First-principles data

At the PBEsol level, Cd₂Si₂PSbAs₂ (No. 5) (+1% uniaxial strain parallel to [010]) shows a strain energy of 0.462 meV per atom and an applied uniaxial stress (σ > 0 for tension) of 0.615 GPa.

At the MACE-MPA-0 (machine-learned potential) level, Ba₃Zr₂PbO₉ (No. 164) (-2.25% (0001) biaxial strain) shows a strain energy of 12.37 meV per atom and an average in-plane stress (tensile positive) of -5.726 GPa.